At the B3LYP-D4/C-PCM with no outer waters level, SiO(C2H3NO2)(OH)2²⁻ (aq) (tetrahedral, singlet, ligand bound by 1 O on N; ligand, in any protonation state: acetohydroxamate) shows a bond length from Si to the ligand's O on N of 1.688 Å, a bond length R(Si–O_oxo) of 1.571 angstrom, a minimum Si–OH bond distance of 1.664 angstrom and a longest Si–OH bond of 1.677 angstrom.